## fcc Pd, (111) surface plane, film thickness 6.7 Å
PBEsol results
surface energy: 1.74 J/m²
observed: Pd (fcc, Fm-3m): mean surface energy 2.1 J/m²

## orthorhombic Fe3Co4Ni [Amm2, No. 38]
PBEsol results
average distance from Ni to its 12 nearest neighbors: 2.471 angstrom

## monoclinic ordered Zr0.5Ti0.5Ge0.5Si1.5 [C2, No. 5], (100) surface plane, film thickness 8.7 Å
PBE results
mean NN distance: 2.544 angstrom
film thickness (nucleus to nucleus): 6.890 angstrom
minimum distance between any two atoms: 2.415 angstrom

## monoclinic Bi3SbTe6 [Cm, No. 8], atomically thin sheet, number of layers: 3
r2SCAN+D3(BJ) results
remark: doubtful
EA: 4.46 eV